- Cu₂BSe₃(100) [Cmc2₁], film thickness 5.5 Å: r²SCAN average nearest-neighbor distance 2.139 angstrom, slab thickness between the outermost nuclei 3.571 angstrom, min. internuclear distance 2.038 angstrom
- Ba₃ZrTi₂O₉ [Amm2], neutral Ba vacancy (site 2 of 2), 30 atoms per supercell, pure elements as reference: HSE06 (remark: doubtful: it includes the strain energy of another functional's geometry) defect formation enthalpy ΔH_f 10.4 eV
- LaAg₉Zn₃ [P1̄], neutral Zn-on-Ag antisite defect (14-fold site), 26 atoms per supercell, pure elements as reference: r²SCAN defect formation enthalpy ΔH_f 0.1 eV
- BaMg₂As₂ [I4/mmm]: LDA calculated E_g 0.5 eV